Computed values

formula; system; functional; remark; min. nonbonded d(F···Ti), F in adsorbate, Ti in surface [Å]
octafluorocyclobutane adsorbed on bare TiN(111), ending in Ti; coverage 1.08 per nm², intact; r2SCAN+rVV10; "the slab's magnetism is unchecked; the slab's magnetism is probably much exaggerated; at best metastable, as a reacted form is lower in r2SCAN+rVV10"; 3.12